DFT results

| compound | space group | functional | result |
|---|---|---|---|
| Sr2Te5F2 | Cmcm | r2SCAN | variation of reflectance R with polarisation at 633 nm 81 points |
| HfN2Ta | R-3m | r2SCAN | variation of reflectance R with polarisation at 633 nm 5 points; ⟨ε2^inter⟩ (λ = 800–2500 nm) 28.8; spectrally averaged (700–1350 nm) volume-normalised absorption of a small nanosphere in water 1.1 μm² per μm³; spectrally averaged (400–700 nm) volume-normalised absorption of a small nanosphere in water 15.4 μm² per μm³ |
| BaLaSn2O6 | R32 | r2SCAN+rVV10 | variation of reflectance R with polarisation at 633 nm 1 points; ⟨ε2^inter⟩ (λ = 800–2500 nm) 1.2; spectrally averaged (700–1350 nm) volume-normalised absorption of a small nanosphere in water 33.1 μm² per μm³; spectrally averaged (400–700 nm) volume-normalised absorption of a small nanosphere in water 3.2 μm² per μm³ |
| Ca9Pd | R-3 | r2SCAN | variation of reflectance R with polarisation at 633 nm 0 points; ⟨ε2^inter⟩ (λ = 800–2500 nm) 23.0; spectrally averaged (700–1350 nm) volume-normalised absorption of a small nanosphere in water 4.9 μm² per μm³; spectrally averaged (400–700 nm) volume-normalised absorption of a small nanosphere in water 81.5 μm² per μm³ |